Simulation summary

gaseous Ge(OH)2, name: dihydroxogermanium by binary-encounter-Bethe (BEB) theory on G0W0 levels//ωB97X-D3(BJ) (remark: not checked against measurements) -> Maxwellian EII rate coefficient at kT_e = 2 eV 1.5e-16 m³/s, Maxwellian EII rate coefficient at kT_e = 3 eV 1.4e-15 m³/s, Maxwellian EII rate coefficient at kT_e = 5 eV 9.2e-15 m³/s, Maxwellian EII rate coefficient at kT_e = 10 eV 4.9e-14 m³/s